Calculated properties

An O atom (bonded to 2 In and 1 Ga at 1.86 to 2.07 Å) in amorphous In-Ga-O with In:Ga = 2:1 (defect-free quenched configuration #3) was studied in HSE06 on r2SCAN geometries (remark: such values missed their lab check; a learned potential made the glass), where its ¹⁷O NMR quadrupolar coupling parameter C_Q equals 5.45 MHz. Within r²SCAN, an O atom (bonded to 3 Ga; 3.31 Å from the defect) at an O vacancy (charge +2; the missing O was bonded to 3 Ga; nearest metals Ga at 1.8 Å, Ga at 2.0 Å, Ga at 2.4 Å, Ga at 3.2 Å and Ga at 3.2 Å) in amorphous Ga-Zn-O with Ga:Zn = 5:1 (remark: such values missed their lab check; a learned potential made the glass) is found to have a ¹⁷O NMR quadrupolar coupling parameter C_Q of 5.11 MHz and an asymmetry parameter η of the electric field gradient tensor of 0.75. An O atom (bonded to 2 In and 1 Ga at 1.80 to 2.09 Å) in amorphous In-Ga-Zn oxide (In:Ga:Zn = 3:1:1) (defect-free, quenched sample 5) was studied in r²SCAN (remark: such values missed their lab check; a learned potential made the glass), where its ¹⁷O NMR quadrupolar coupling parameter C_Q equals 4.46 MHz and its asymmetry parameter η of the electric field gradient tensor equals 0.59. Within LAK on r2SCAN geometries, an O atom (neighbours In at 2.06 Å (which has 6 O), In at 2.06 Å (6 O), In at 2.13 Å (6 O); 3.76 Å from the defect) at interstitial H (charge -1; as H on metal; nearest metals Ga at 1.5 Å, In at 2.3 Å, Ga at 3.4 Å, Ga at 3.7 Å and Zn at 3.8 Å) in amorphous 3:2:1 indium-gallium-zinc oxide (remark: such values missed their lab check; a learned potential made the glass; usually not the lowest form at this charge; includes a lasting rearrangement of the glass) is found to have a ¹⁷O NMR quadrupolar coupling parameter C_Q of 3.92 MHz and an asymmetry parameter η of the electric field gradient tensor of 0.50. Within r²SCAN, an O atom (bonded to 1 In, 1 Ga and 1 Zn; 1.65 Å from the defect) at interstitial H (charge -1; as a hydroxyl; nearest metals Zn at 2.4 Å, In at 2.6 Å, Ga at 2.6 Å, Ga at 2.6 Å and Zn at 2.7 Å) in amorphous In-Ga-Zn oxide (In:Ga:Zn = 1:3:6) (remark: such values missed their lab check; a learned potential made the glass; metals trap two of the electrons, and in HSE06 such forms are almost never as stable as charge +1) is found to have a ¹⁷O NMR quadrupolar coupling parameter C_Q of 3.95 MHz and an asymmetry parameter η of the electric field gradient tensor of 0.24. Within r²SCAN, an O atom (of a hydroxyl; neighbours Ga at 1.87 Å (which has 4 O), Ga at 1.99 Å (5 O); H at 0.969 Å; 0.97 Å from the defect) at interstitial H (charge +1; as a hydroxyl; nearest metals Ga at 2.4 Å, Ga at 2.5 Å, Ga at 2.6 Å, Ga at 3.0 Å and Ga at 3.4 Å) in amorphous In-Ga-O with In:Ga = 1:5 (remark: such values missed their lab check; a learned potential made the glass; the sign means little, as η is near 1) is found to have a ¹⁷O NMR quadrupolar coupling parameter C_Q of 6.84 MHz and an asymmetry parameter η of the electric field gradient tensor of 0.96. An O atom (bonded to 2 Ga and 2 Zn; 3.19 Å from the defect) at interstitial H (charge +1; as a hydroxyl; nearest metals Zn at 2.4 Å, Zn at 2.5 Å, Zn at 2.6 Å, Zn at 3.2 Å and Zn at 3.2 Å) in amorphous Ga-Zn-O with Ga:Zn = 1:2 was studied in r²SCAN (remark: such values missed their lab check; a learned potential made the glass), where its ¹⁷O NMR quadrupolar coupling parameter C_Q equals 3.82 MHz and its asymmetry parameter η of the electric field gradient tensor equals 0.41. Within HSE06 on r2SCAN geometries, an O atom (bonded to 4 In; 3.16 Å from the defect) at interstitial H (charge -1; as H on metal; nearest metals In at 1.9 Å, In at 2.0 Å, In at 2.2 Å, In at 3.0 Å and Zn at 3.3 Å) in amorphous In-Zn-O with In:Zn = 2:1 (remark: such values missed their lab check; a learned potential made the glass; usually not the lowest form at this charge; includes a lasting rearrangement of the glass) is found to have a ¹⁷O NMR quadrupolar coupling parameter C_Q of 3.59 MHz. An O atom (bonded to 3 Ga; 2.68 Å from the defect) at interstitial H (charge -1; as H on metal; nearest metals Ga at 1.6 Å, Ga at 2.0 Å, Ga at 2.7 Å, Ga at 2.9 Å and Ga at 2.9 Å) in Ga<sub>2</sub>O<sub>3</sub> in the amorphous state was studied in r²SCAN (remark: such values missed their lab check; a learned potential made the glass; usually not the lowest form at this charge), where its ¹⁷O NMR quadrupolar coupling parameter C_Q equals 5.39 MHz and its asymmetry parameter η of the electric field gradient tensor equals 0.26. Within LAK on r2SCAN geometries, an O atom (bonded to 1 Ga and 3 Zn; 3.96 Å from the defect) at interstitial H (charge -1; as a hydroxyl; nearest metals Zn at 2.5 Å, Zn at 2.5 Å, Zn at 3.3 Å, Zn at 3.4 Å and Zn at 3.6 Å) in amorphous Ga-Zn oxide (Ga:Zn = 1:5) (remark: such values missed their lab check; a learned potential made the glass; it may ionize in a larger cell; metals trap two of the electrons, and in HSE06 such forms are almost never as stable as charge +1) is found to have a ¹⁷O NMR quadrupolar coupling parameter C_Q of 2.70 MHz. An O atom (bonded to 2 In, 1 Ga and 1 Zn; 3.29 Å from the defect) at interstitial H (charge -1; as a hydroxyl; nearest metals Ga at 2.4 Å, Ga at 2.5 Å, Ga at 2.6 Å, Ga at 3.0 Å and In at 3.1 Å) in amorphous 1:4:1 indium-gallium-zinc oxide was studied in HSE06 on r2SCAN geometries (remark: such values missed their lab check; a learned potential made the glass; metals trap two of the electrons, and in HSE06 such forms are almost never as stable as charge +1; the sign means little, as η is near 1), where its ¹⁷O NMR quadrupolar coupling parameter C_Q equals 2.01 MHz. An O atom (of a hydroxyl; neighbours In at 2.16 Å (which has 6 O), Zn at 2.21 Å (5 O), In at 2.27 Å (6 O); H at 0.993 Å; 0.99 Å from the defect) at interstitial H (charge -1; as a hydroxyl; nearest metals Zn at 2.4 Å, Ga at 2.4 Å, In at 2.6 Å, In at 2.8 Å and Zn at 3.0 Å) in amorphous 2:1:3 indium-gallium-zinc oxide was studied in LAK on r2SCAN geometries (remark: such values missed their lab check; a learned potential made the glass; metals trap two of the electrons, and in HSE06 such forms are almost never as stable as charge +1; the sign means little, as η is near 1), where its ¹⁷O NMR quadrupolar coupling parameter C_Q equals -4.89 MHz and its asymmetry parameter η of the electric field gradient tensor equals 0.74. Within HSE06 on r2SCAN geometries, an O atom (bonded to 1 Ga and 2 Zn; 3.00 Å from the defect) at an O vacancy holding two H (charge 0; as two H on metals; the missing O was bonded to 2 Ga and 1 Zn; nearest metals Ga at 1.8 Å, Zn at 2.0 Å, Zn at 3.0 Å, Zn at 3.1 Å and Ga at 3.2 Å) in amorphous Ga-Zn-O with Ga:Zn = 1:1 (remark: such values missed their lab check; a learned potential made the glass; includes a lasting rearrangement of the glass) is found to have a ¹⁷O NMR quadrupolar coupling parameter C_Q of 5.66 MHz. An O atom (bonded to 2 Ga; 3.30 Å from the defect) at an O vacancy holding one H (charge +1; as H on metal; the missing O was bonded to 3 Ga; nearest metals Ga at 1.9 Å, Ga at 2.3 Å, Ga at 2.7 Å, Ga at 2.9 Å and Ga at 2.9 Å) in amorphous In-Ga-O with In:Ga = 1:2 was studied in r²SCAN (remark: such values missed their lab check; a learned potential made the glass), where its ¹⁷O NMR quadrupolar coupling parameter C_Q equals -6.95 MHz and its asymmetry parameter η of the electric field gradient tensor equals 0.43. Within LAK on r2SCAN geometries, an O atom (bonded to 2 Ga and 2 Zn; 3.10 Å from the defect) at an O vacancy (charge 0; the missing O was bonded to 2 In and 1 Zn; nearest metals In at 1.7 Å, In at 1.9 Å, Zn at 2.0 Å, Zn at 2.9 Å and Ga at 3.6 Å) in amorphous In-Ga-Zn oxide (In:Ga:Zn = 2:1:2) (remark: such values missed their lab check; a learned potential made the glass) is found to have a ¹⁷O NMR quadrupolar coupling parameter C_Q of -2.12 MHz. An O atom (bonded to 3 Ga; 2.96 Å from the defect) at interstitial H (charge -1; as a hydroxyl; nearest metals Ga at 2.3 Å, Zn at 2.5 Å, Ga at 2.7 Å, Zn at 2.8 Å and Ga at 2.9 Å) in amorphous Ga-Zn-O with Ga:Zn = 2:1 was studied in HSE06 on r2SCAN geometries (remark: such values missed their lab check; a learned potential made the glass; metals trap two of the electrons), where its ¹⁷O NMR quadrupolar coupling parameter C_Q equals 5.86 MHz.